Computed values

HSE06 hybrid DFT predicts that aluminum-site beryllium complexed with aluminum-site hafnium in AlN (aluminum nitride) (ground-state structure at each charge state q) (remark: not checked against measurements) has a hydrostatic strain-induced shift in formation energy for charge state q = +1 at ΔV/V = -1.5%, with EF at the valence band maximum of 122 meV, a hydrostatic strain-induced shift in formation energy for charge state q = +1 at ΔV/V = +1.5%, with EF at the valence band maximum of -123 meV, a strain-induced shift in formation energy under -2% in-plane biaxial strain on (001), q = +1, EF = E_VBM of 70 meV, a strain-induced shift in formation energy under +2% in-plane biaxial strain on (001), q = +1, EF = E_VBM of -96 meV, a strain-induced shift in formation energy for the lowest-energy defect orientation, uniaxial stress along [100], -1% strain, q = +1, EF = E_VBM of 6 meV and a strain-induced shift in formation energy for the lowest-energy defect orientation, uniaxial stress along [100], +1% strain, q = +1, EF = E_VBM of -17 meV.
HSE06 hybrid DFT gives gallium-site manganese complexed with interstitial nitrogen in GaN (gallium(III) nitride) (ground-state structure at each charge state q) (remark: not checked against measurements) a hydrostatic strain-induced shift in formation energy for charge state q = +1 at ΔV/V = -1.5%, with EF at the valence band maximum of 200 meV, a hydrostatic strain-induced shift in formation energy for charge state q = +1 at ΔV/V = +1.5%, with EF at the valence band maximum of -194 meV, a strain-induced shift in formation energy under -2% in-plane biaxial strain on (001), q = +1, EF = E_VBM of 596 meV, a strain-induced shift in formation energy under +2% in-plane biaxial strain on (001), q = +1, EF = E_VBM of -475 meV, a strain-induced shift in formation energy for the lowest-energy defect orientation, uniaxial stress along [100], -1% strain, q = +1, EF = E_VBM of 105 meV and a strain-induced shift in formation energy for the lowest-energy defect orientation, uniaxial stress along [100], +1% strain, q = +1, EF = E_VBM of -103 meV.
HSE06 hybrid DFT gives oxygen-site sulfur complexed with interstitial oxygen in β-gallia (ground-state structure at each charge state q) (remark: the pair may not be bound; not checked against measurements) a hydrostatic strain-induced shift in formation energy for charge state q = -2 at ΔV/V = -1.5%, with EF at the valence band maximum of 538 meV, a hydrostatic strain-induced shift in formation energy for charge state q = -2 at ΔV/V = +1.5%, with EF at the valence band maximum of -526 meV, a strain-induced shift in formation energy under -2% in-plane biaxial strain on (001), q = -2, EF = E_VBM of 953 meV, a strain-induced shift in formation energy under +2% in-plane biaxial strain on (001), q = -2, EF = E_VBM of -1098 meV, a change in defect formation energy at -1% strain under uniaxial stress along [100], charge state -2, Fermi level at the VBM of 93 meV and a change in defect formation energy at +1% strain under uniaxial stress along [100], charge state -2, Fermi level at the VBM of -94 meV.
HSE06 hybrid DFT predicts that oxygen-site fluorine complexed with aluminum-site hafnium in theta-aluminium oxide (ground-state structure at each charge state q) (remark: not checked against measurements) has a formation energy change ΔE_form of the defect in charge state 0 for a -1.5% hydrostatic change in cell volume of 258 meV, a formation energy change ΔE_form of the defect in charge state 0 for a +1.5% hydrostatic change in cell volume of -256 meV, an E_form(ε_biax = -2%) − E_form(ε_biax = 0), (001) plane, q = 0 of 577 meV, an E_form(ε_biax = +2%) − E_form(ε_biax = 0), (001) plane, q = 0 of -566 meV, a formation energy relative to the unstrained crystal at -1% strain under [100] uniaxial stress, defect charge 0 of 102 meV and a formation energy relative to the unstrained crystal at +1% strain under [100] uniaxial stress, defect charge 0 of -99 meV.
HSE06 hybrid DFT predicts that N on O's site next to Ta on Hf's site in monoclinic HfO2 [P21/c] (in its lowest form at each charge) (remark: the pair may not be bound; the supercell may bias an open shell's anisotropy; not checked against measurements) has a hydrostatic strain-induced shift in formation energy for charge state q = +3 at ΔV/V = -1.5%, with EF at the valence band maximum of 3 meV, a hydrostatic strain-induced shift in formation energy for charge state q = +3 at ΔV/V = +1.5%, with EF at the valence band maximum of -31 meV, a strain-induced shift in formation energy under -2% in-plane biaxial strain on (001), q = +3, EF = E_VBM of -249 meV, a strain-induced shift in formation energy under +2% in-plane biaxial strain on (001), q = +3, EF = E_VBM of 10 meV, a change in defect formation energy at -1% strain under uniaxial stress along [100], charge state +3, Fermi level at the VBM of -50 meV and a change in defect formation energy at +1% strain under uniaxial stress along [100], charge state +3, Fermi level at the VBM of 46 meV.